{"compound": "AgZn2GaSe4", "space_group": "I-42m", "method": "HSE", "E-modulus [GPa]": 64.1, "shear elastic modulus [GPa]": 24, "volumetric elastic modulus [GPa]": 59}
{"compound": "orthorhombic CdAsP", "space_group": "Pna2₁", "method": "HSE", "E-modulus [GPa]": 71.3, "shear elastic modulus [GPa]": 28, "volumetric elastic modulus [GPa]": 55}
{"compound": "tetragonal MgZnGe₂As₄", "space_group": "I4̄", "method": "HSE", "E-modulus [GPa]": 88.9, "shear elastic modulus [GPa]": 35, "volumetric elastic modulus [GPa]": 64, "universal elastic anisotropy factor": 0.56}